| formula | symmetry | method | remark | formation energy referenced to the P4/mmm phases of BaSrZr2O6 and BaCaZr2O6 [meV atom⁻¹] |
|---|---|---|---|---|
| Ba2CaO12SrZr4 | I4/mmm | DFT (PBEsol) | doubtful: it includes the strain energy of another functional's geometry | 0.339 |